According to r²SCAN, a Si_{La}-O_{i} pair in hexagonal lanthanum sesquioxide (charge -1, on the O site with 4 La at 2.37 to 2.45 Å) (remark: such values missed their lab check) has an initial-state O 1s core-level binding energy shift relative to the pristine crystal for an atom 5.2 Å from the defect center of -0.31 eV.
At the r²SCAN level, a Li_{Mg}-H_{i} pair in magnesium monoxide in No. 225 (charge 0) (remark: such values missed their lab check) shows an initial-state O 1s core-level binding energy shift relative to the pristine crystal for an atom 1.7 Å from the defect center of 2.19 eV, an initial-state O 1s core-level binding energy shift relative to the pristine crystal for an atom 2.0 Å from the defect center of -0.06 eV, a mean initial-state O 1s binding energy shift of 2 atoms at 2.2 Å from the defect centre, relative to the pristine crystal of -0.28 eV, an initial-state O 1s core-level binding energy shift relative to the pristine crystal for an atom 2.3 Å from the defect center of -0.27 eV, an initial-state O 1s core-level binding energy shift relative to the pristine crystal for an atom 2.7 Å from the defect center of -0.30 eV and an initial-state O 1s core-level binding energy shift relative to the pristine crystal for an atom 3.3 Å from the defect center of 0.09 eV.